First-principles data

Calculations on rhombohedral Zn4CdS3Se2 (R3m, rhombohedral) with PBEsol yield an effective mass of electrons of 0.12 mₑ.

Calculations on hexagonal ReSeTe (P-6m2, hexagonal) with r²SCAN+rVV10 (remark: doubtful: it includes the strain energy of another functional's geometry) yield a formation energy per atom of 0.05 eV atom⁻¹.

Calculations on monoclinic Ni2FeB3 (C2/m, monoclinic) with PBE yield an average DOS within approximately ±0.4 eV of the Fermi level of 0.450 states/eV per atom, a degree of spin polarisation around EF of -16.93 % and a largest on-site spin moment of 0.746 μB.

With PBE+D3, we obtain for rhombohedral ordered AgSe0.5Te0.5 (R-3m, rhombohedral) an average volume per atom of 22.2 Å³/atom.

Calculations on hexagonal AlGaIn2O6 (P-6m2, hexagonal) with PBE+D3(BJ) yield an effective mass of electrons of 0.22 mₑ.

With HSE06@PBE, we obtain for ZrSi5N8 (I-4) (+1.6% uniaxial strain along [100]) a calculated lowest direct bandgap of 4.454 eV.

With PBE, we obtain for cubic Ti3ScN4 (Pm-3m, cubic) (-1% biaxial strain in the (001) plane) a crystal density of 5.165 g/cm³, an average nearest-neighbor distance of 2.132 Å, a shortest N–neighbor distance in the first coordination shell of 2.132 Å, a longest N bond length in the first coordination shell of 2.163 Å and a strain component in the direction normal to (001) of 0.422 %.

Calculations on trigonal ordered Ga0.75Al0.25N (P3m1, trigonal) (+1% uniaxial strain along [0001]) with PBEsol yield an average volume per atom of 11.6 Å³/atom.

Calculations on hexagonal Mg2PTe2 (P63/mmc, hexagonal) with PBE+D3(BJ) (remark: doubtful) yield an average DOS within approximately ±0.2 eV of the Fermi level of 0.670 states/eV per atom.

Calculations on MnHgSSe (P3m1) (at 1 GPa) with PBE yield a magnetization M of 1.24 μB per atom.

Calculations on orthorhombic MoTiLi2O6 (Pmm2, orthorhombic) with PBE yield a crystal density of 3.336 g/cm³, an average nearest-neighbor distance of 1.821 Å, a unit-cell edge length a of 3.742 Å, a b lattice parameter of 7.519 Å, a lattice parameter c of 4.488 Å and an average nearest-neighbor distance at the 5-coordinate Mo site of 1.862 Å.

Calculations on orthorhombic Ru2SrBaO6 (Amm2, orthorhombic) with PBE yield a unit-cell edge length a of 7.531 Å, a b lattice parameter of 3.278 Å, a lattice parameter c of 10.47 Å, a crystal density of 6.719 g/cm³ and an average nearest-neighbor distance of 2.130 Å.

Calculations on tetragonal CoGe3Ni2Si3 (I-4m2, tetragonal) (on the lattice of CoPd3Ni2Si3) with r2SCAN yield an average DOS within approximately ±0.2 eV of the Fermi level of 0.205 states/eV per atom.

Calculations on cubic Pb3La (Pm-3m, cubic) (on the lattice of LaIn3) with CHGNet 0.3.0 (machine-learned potential) yield a vL (polycrystal) of 2.838 km/s, a transverse sound velocity vt of the polycrystalline aggregate of 0.833 km/s and a θD^el of 93.65 K.

With PBEsol, we obtain for tetragonal AlInTi6C2 (P4/mmm, tetragonal) (+6.75% shear strain between [001] and [100]) an average nearest-neighbor distance of 2.237 Å, a shortest C–neighbor distance in the first coordination shell of 2.078 Å and a longest C bond length in the first coordination shell of 2.090 Å.

With PBEsol+D3, we obtain for orthorhombic PbSnGe2 (Pmn21, orthorhombic) a calculated band gap of 0.00 eV.

With LDA, we obtain for a 2D form of ordered CdS0.5Se0.5 (remark: doubtful) an ionisation energy of 4.98 eV.

Calculations on HfSn3O8 (Cmmm) with r2SCAN yield a unit-cell edge length a of 6.753 Å, a b lattice parameter of 6.773 Å, a lattice parameter c of 6.418 Å, a crystal density of 7.496 g/cm³ and an average nearest-neighbor distance of 2.064 Å.

Calculations on rhombohedral InSc2YN4 (R3m, rhombohedral) (+0.75% biaxial strain in the (0001) plane) with PBE yield a strain component in the direction normal to (0001) of -0.377 %.

Calculations on trigonal AuInSb2 (P3m1, trigonal) with PET-OMat-S (machine-learned potential) yield a C44 of 5.28 GPa.

With LDA, we obtain for 24R-ZnS (-1% uniaxial strain along [0001]) a calculated lowest direct bandgap of 1.952 eV. As measured, unstrained ZnS (sphalerite, F-43m) has a band gap of 3.6 eV (at Γ).

Calculations on tetragonal Sn3PbBa2O9 (P4/mmm, tetragonal) (at 10 GPa) with r2SCAN yield a unit-cell edge length a of 4.045 Å, a lattice parameter c of 12.13 Å, a crystal density of 8.219 g/cm³, an average nearest-neighbor distance of 2.185 Å, a shortest Ba–neighbor distance in the first coordination shell of 2.860 Å and a longest Ba bond length in the first coordination shell of 2.872 Å.

With PBE, we obtain for orthorhombic Cu3AsS4 (Pmn21, orthorhombic) (+1% biaxial strain in the (001) plane, other dimensions held) an average nearest-neighbor distance of 2.306 Å, a shortest Cu–neighbor distance in the first coordination shell of 2.307 Å and a longest Cu bond length in the first coordination shell of 2.347 Å.

Calculations on trigonal Zr4Hf2CB5 (P3m1, trigonal) (-3% uniaxial strain along [0001]) with PBEsol yield an average DOS within approximately ±0.4 eV of the Fermi level of 0.503 states/eV per atom, a strain energy per atom of 7.364 meV per atom and an axial stress under uniaxial loading (tensile positive) of -5.371 GPa.